originally bare NiO(100) in which 5.8 O per nm² were replaced by 2 Cl apiece, reaction O(surface) + Cl2(g) → 2 Cl(surface) + 1/2 O2(g), lateral cell area of 1.38 nm² | HSE06//r2SCAN+rVV10 (remark: not checked against measurements; a rebuilt layer, which a real surface needn't reach) | mean differential reaction energy over the range from zero to this coverage: -0.56 eV
amorphous In-Ga-O with In:Ga = 2:1, In atom (bonded to 6 O; 3.95 Å from the defect) at an O vacancy holding one H (charge -1; as H on metal; the missing O was bonded to 2 In and 1 Ga; nearest metals In at 1.4 Å, In at 1.9 Å, Ga at 2.2 Å, In at 3.4 Å and In at 3.4 Å) | LAK on r2SCAN geometries (remark: such values missed their lab check, which had only other elements; a learned potential made the glass; metals trap two of the electrons, and in HSE06 such forms are almost never as stable as charge +1; the sign means little, as η is near 1) | ¹¹⁵In NMR quadrupolar coupling parameter C_Q: 182 MHz
a-In–Ga–Zn–O with cation ratio In:Ga:Zn = 1:1:2, Zn atom (bonded to 4 O; 3.92 Å from the defect) at an O vacancy (charge +2; the missing O was bonded to 1 In, 1 Ga and 2 Zn; nearest metals Zn at 1.7 Å, In at 2.3 Å, Ga at 2.5 Å, Zn at 3.1 Å and Zn at 3.3 Å) | r2SCAN (remark: not checked against measurements; a learned potential made the glass; includes a lasting rearrangement of the glass; without the cell's charged background, about 0.2 eV higher per unit of positive charge; with the core hole its sign may differ) | Zn 1s BE shift (initial state only) vs. mean Zn BE of the defect-free film: 0.18 eV | Zn 1s binding energy shift in the initial-state approximation, relative to the same atom without the defect: 0.52 eV
a free-standing (101) film of 8 cation layers cut from non-polar orthorhombic (Pbcn) HfO2, indexed on a 4.9 × 5.7 × 5.2 Å cell, bare | r2SCAN+rVV10 (remark: the same calculation in HSE06 missed its lab check; the k-mesh can miss a band edge) | ionisation energy from the bulk band edge (mean of both faces): 7.21 eV
the reaction cyclo[C(CH2CH3)(SiH)CHCHCHCH]* → cyclo[C(CH2CH3)(Si)CHCHCHCH]* + H* on Si-terminated IrSi(011) (axes b < a < c) | harmonic transition-state theory on rev-vdW-DF2 (remark: this method missed its lab check on barriers) | log10 of the forward rate coefficient in s⁻¹ at 200 °C: 10.6 | log10 of the forward rate coefficient in s⁻¹ at 300 °C: 11.1 | log10 of the forward rate coefficient in s⁻¹ at 400 °C: 11.5 | log10 of the reverse rate coefficient in s⁻¹ per surface site at 300 °C, for unit coverages of the reacting species: 12.1
cubic TiC [Fm-3m], V_C–B complex | RPBE on rescaled r2SCAN geometries (remark: not checked against measurements) | log10 of the vacancy-to-host-atom ratio at which half of the boron is trapped at 100 °C: -15.7 | log10 of the vacancy-to-host-atom ratio at which half of the boron is trapped at 400 °C: -8.8 | log10 of the vacancy-to-host-atom ratio at which half of the boron is trapped at 800 °C: -5.6
TiO2 (rutile), coherently strained (001) film, biaxial ε∥ = +3%, I-4 symmetry | r2SCAN+rVV10 (remark: not checked against measurements) | O weight at the valence band maximum (VBM): 0.94 | Ti weight at the valence band maximum (VBM): 0.06 | fractional contribution of titanium to the conduction band edge: 0.96
ionizing collision of an electron with a free CF2ClBr molecule producing CFClBr + F⁺ + 2e | PBE0-D3(BJ)//ωB97X-D3(BJ) | thermodynamic energy threshold E_thr at 0 K: 22.14 eV